Pb₂Te₃O₈ (space group Cmcm) | r2SCAN | net magnetization 0.00 μ_B/atom
Nb₇Sr₆O₂₁ (space group R-3) | r2SCAN | net magnetization 0.00 μ_B/atom
orthorhombic trinickel bis(arsenate) | r2SCAN+U (remark: the magnetic order is undecided) | net magnetization 0.15 μ_B/atom
CrCaBa₄Si₈B₄O₂₈ (space group Fmm2) | PBE0 (remark: the magnetic order is undecided) | net magnetization 0.09 μ_B/atom
WIn₆O₁₂ (space group R-3) | PBEsol | net magnetization 0.00 μ_B/atom
Ru₃Cd₂O₈ (space group C2/m) | r2SCAN | net magnetization 0.00 μ_B/atom
ordered AgIn₀.₅Ga₀.₅S₂ (space group I-4) | r2SCAN+rVV10 | net magnetization 0.00 μ_B/atom
Pt₅Ni₇ (space group P2) | r2SCAN | net magnetization 0.62 μ_B/atom
K2Ca(SeO3)2 (space group R-3) | r2SCAN+rVV10 | net magnetization 0.00 μ_B/atom
ordered Cd₀.₅Zn₀.₅Se₀.₅S₀.₅ (space group I2₁2₁2₁) | r2SCAN | net magnetization 0.00 μ_B/atom
Nb3Se2 (space group I4/mmm) | r2SCAN+rVV10 | net magnetization 0.00 μ_B/atom
RhNb₈ (space group I4/mmm) | r2SCAN | net magnetization 0.00 μ_B/atom
V₅MgO₁₀ (space group P-1) | r2SCAN | net magnetization 0.44 μ_B/atom
RhTa₂H₂ (space group I4/mmm) | PBEsol | net magnetization 0.00 μ_B/atom
NbMo5 (space group Cmmm) | r2SCAN | net magnetization 0.00 μ_B/atom
ZnPdTi₆ (space group Pm-3) | r2SCAN | net magnetization 0.00 μ_B/atom
RbCu2I3 (space group Cmcm) | r2SCAN+rVV10 | net magnetization 0.00 μ_B/atom
ThCr2Si2-type Co₂SrP₂ | r2SCAN+rVV10 (remark: the magnetic order is undecided) | net magnetization 0.22 μ_B/atom
MnMo₂B₂ (space group P4/mbm) | r2SCAN | net magnetization 0.00 μ_B/atom
La3Te4 (space group I-43d) | r2SCAN+rVV10 | net magnetization 0.00 μ_B/atom
Ti₃HfN (space group Pmn2₁) | r2SCAN | net magnetization 0.00 μ_B/atom
β-molybdenum(IV) telluride | r2SCAN+D4 | net magnetization 0.00 μ_B/atom
Eu₄As₂O (space group I4/mmm) | r2SCAN | net magnetization 4.00 μ_B/atom
Y8MoSi7O28 (space group Cm) | r2SCAN0 (remark: the magnetic order is undecided) | net magnetization 0.05 μ_B/atom
Ni₃U₃Sb₄ (space group I-43d) | r2SCAN (remark: the magnetic order is undecided) | net magnetization 0.00 μ_B/atom
Zn3SeS2 (space group Cc) | r2SCAN | net magnetization 0.00 μ_B/atom
PaMg₃N₄ (space group P2/c) | r2SCAN | net magnetization 0.12 μ_B/atom
CdC₄N₂H₁₀Cl₄F₆ (space group C2/c) | r2SCAN+rVV10 | net magnetization 0.00 μ_B/atom
ordered Ga₀.₅Al₀.₅PO₄ (space group C2) | r2SCAN | net magnetization 0.00 μ_B/atom
Zn₂SrN₂ (space group P-3m1) | r2SCAN | net magnetization 0.00 μ_B/atom
Mg₂Na₃F₇ (space group I4/mmm) | r2SCAN+rVV10 | net magnetization 0.00 μ_B/atom
KInSe2 (space group I-42d) | r2SCAN | net magnetization 0.00 μ_B/atom